With the relaxation of a second structure type (r²SCAN), we obtain for half-Heusler yttrium platinum antimonide a DFT energy gap difference (ZrBeSi-type minus starting phase) of -0.46 eV and a change in volume ΔV/V0 upon adopting the ZrBeSi prototype structure of -3.3 %.
Calculations on rhombohedral Al3TiTh2 (space group R-3m) with the RPA on the volume (on r²SCAN's orbitals) yield an equilibrium volume V0 within the random phase approximation (RPA) of 22.44 Å^3/atom.
With r2SCAN meta-GGA, we obtain for monoclinic Sr2CuSe2O6Cl2 (space group P21/c) a net magnetic moment μ of 0.00 Bohr magnetons per atom.
Calculations on Zn3MnFe8O16 (space group P-4m2) with r²SCAN+U yield a heat of formation of -1.74 eV per atom.
Calculations on Y2FeIr3 (space group P63/mmc) with r2SCAN meta-GGA yield a heat of formation of -0.74 eV per atom.
Calculations on orthorhombic AlHS (space group Pnnm) with r²SCAN+rVV10 yield a bulk modulus K of 19 GPa.
With r²SCAN+U, we obtain for Cu11Mn13O32 (space group C2/m) a net magnetic moment μ of 0.68 Bohr magnetons per atom.
With HSE06 hybrid DFT, we obtain for monoclinic GaCuTeS (space group Cc) a calculated electronic band gap of 1.69 eV.